At the LAK level, Ag substituting for Cu in Heusler LuCu2In (Fm-3m) (25% Ag) shows a density of states within about 0.4 eV of the Fermi level of 0.315 states/eV per atom.
According to DFT-LDA, a neutral native O interstitial (O(i)) in Ag5IO6 (R-3c) (24-atom cell) has a net spin moment of the cell of 2.097 μB and a largest spin moment on one atom of 0.577 μB.